Calculated properties

formula & symmetry & case & method & remark & result \\
\hline
amorphous In-Zn oxide (In:Zn = 1:5) & - & H atom (of a hydroxyl; nearest O at 0.976 and 2.27 Å; its O has Zn at 2.01 Å (which has 4 O), Zn at 2.14 Å (4 O), In at 2.49 Å (6 O)) at interstitial H (charge +1; as a hydroxyl; nearest metals Zn at 2.4 Å, Zn at 2.4 Å, Zn at 2.6 Å, Zn at 2.6 Å and In at 2.7 Å) & HSE06 on r2SCAN geometries & such values missed their lab check, which had only other elements; a learned potential made the glass & quadrupole coupling C_Q of ²H 0.274 MHz; field-gradient asymmetry η 0.02 \\
the reactant complex of the gas-phase protolysis Mo((CH3)3CN)2(N(CH3)2)2 + CH3CH(CH3)OH → Mo(CH3CH(CH3)O)((CH3)3CN)2(N(CH3)2) + HN(CH3)2 & - & singlet & PW6B95-D3(BJ)//ωB97X-D3(BJ) & not checked against measurements & enthalpy at 298 K relative to the separated reactants -30.6 kJ/mol \\
loss of one H atom from adsorbed CH$_3$NCH$_2$ to the Co/Si-terminated CoSi$_2$(110) surface, leaving CH$_3$NCH* and H* & - & - & harmonic transition-state theory on optB88-vdW//rev-vdW-DF2 & the same calculation in rev-vdW-DF2 missed its lab check on barriers & log10 of the forward rate constant in s⁻¹ (200 °C) 7.6; log10 of the forward rate constant in s⁻¹ (300 °C) 8.6; log10 of the forward rate constant in s⁻¹ (400 °C) 9.2; log10 of the backward rate constant in s⁻¹ (300 °C, per site at unit coverages) 9.2; log10 of the reaction probability per collision from the gas (300 °C) 0.0 \\
α-cristobalite SiO$_2$(101) slab carrying 4.9 OCH$_3$ per nm² of surface & - & B atom (in BCl2; bonded to 2 Cl, and to O of the surface) of reacted BCl3 (split into BCl2 (on O) and CH3Cl (with CH3 from the slab, with no bond to the surface)), 0.61 nm⁻² coverage & r2SCAN ΔSCF on r2SCAN+rVV10 geometries & its lab check passed, but had no case like this; other products may be lower & core-level B 1s binding energy (from the vacuum level of the adsorbate-free surface, calibrated to one measured line) 198.14 eV \\
Co & P63/mmc & interstitial P, ferromagnetic, most stable site, P next to 8 Co, P taken from PH3 with release of H2 & RPBE & not checked against measurements & solution energy (without zero-point energy) 1.96 eV; solution energy (with zero-point energy) 1.81 eV \\
polar orthorhombic Hf$_{0.5}$Zr$_{0.5}$O$_2$(111) thin film (space group Pca2_1) with rhodium (111) top and bottom electrodes shorted together & - & 6 cation planes thick, ordered alloy, fcc Rh strained to fit the film, abrupt single-domain model, polarization counted from cubic fluorite, with 1 O added for each outermost cation at its top interface, polarized away from the top interface, planes counted from the interface that the polarization points away from & r2SCAN+rVV10 & not checked against measurements & out-of-plane polar cation-anion offset in cation plane 1 0.20 Å; out-of-plane polar cation-anion offset in cation plane 2 0.12 Å; out-of-plane polar cation-anion offset in cation plane 3 0.13 Å; out-of-plane polar cation-anion offset in cation plane 4 0.14 Å; out-of-plane polar cation-anion offset in cation plane 5 0.13 Å; out-of-plane polar cation-anion offset in cation plane 6 0.18 Å \\
3C-silicon carbide & - & boron-boron pair (B$_\text{C}$–B$_\text{C}$), 3C polytype, charge -1, spin 1/2, about C2v symmetry, nucleus: Si with 2 C at 1.88 Å and 2 B at 1.96 to 1.97 Å, 1.96 Å from the atom with the most spin & r2SCAN on HSE06 geometries & - & net spin on the atom (in its Voronoi cell) 0.100 electrons \\
aqueous conversion of [Pt(C3H3O4)(H2O)3]⁺ (square planar, singlet, ligand bound by 1 carboxyl O, protonated at carboxyl O) to [Pt(C3H3O4)(H2O)2]⁺ (square planar, singlet, ligand bound by 2 carboxyl O, protonated at carboxyl O) & - & balanced by liquid water; ligand, in any protonation state: malonate & ωB97M-V/SMD//B3LYP-D4 with no outer waters & not checked against measurements & standard Gibbs energy change at 25 °C 2.8 kJ/mol \\